DFT results

Crystal, System, Functional, Distance from the most positive H to its bonded O atom [Å], E_ZPE [kJ mol⁻¹], co-ordination number of the gallium centre
[Ga(CH3N5)(OH)2(H2O)3]+ in water, "octahedral, singlet, ligand bound by 1 ring N, protonated at ring N; ligand, in any protonation state: 5-aminotetrazolate", B3LYP-D4/C-PCM with no outer waters, 0.972, 437.3, 6